H2ZrMoO6 (R-3) | SCAN | theoretical min. direct gap: 2.190 eV
ordered GeS0.25Se0.75 (Pm) | DFT (LDA) | formation energy: -0.2 eV/atom
Zr4Ge3Sn (P3m1), -1.2% biaxial strain in the (0001) plane | DFT-PBEsol | density of states within about 0.2 eV of the Fermi energy: 0.612 states/eV per atom | strain energy: 1.412 meV per atom | average in-plane stress (σxx + σyy)/2 (tensile > 0): -0.928 GPa
Tm4Mn3Al16 (P4/mmm) | DFT-PBE | a-axis length: 6.048 Å | unit-cell edge length c: 11.26 Å
ZrSn2PtSe8 (C2/m) | hybrid DFT (HSE06) | theoretical min. direct gap: 0.729 eV
Na2NbSbO6 (R3) | vdW-DF | theoretical bandgap: 2.7 eV
NaCl-type calcium selenide, uniaxial strain ∥ [111]: -1.2% | PBE0 | theoretical bandgap: 3.7 eV [lab value: unstrained CaSe (NaCl type, Fm-3m): band gap 3.85 eV (single crystal, 2 K, indirect, X conduction band to Gamma valence band)]
NiAg3 (Pm-3m), keeping the PtAg3 lattice | EAM (force field) | G_Hill: 39.91 GPa | Hill Young's modulus EH: 107.5 GPa | elastic stiffness coefficient c11: 146.8 GPa | elastic stiffness coefficient c12: 102.1 GPa | elastic stiffness coefficient c44: 58.76 GPa | Poisson's ratio (Hill): 0.347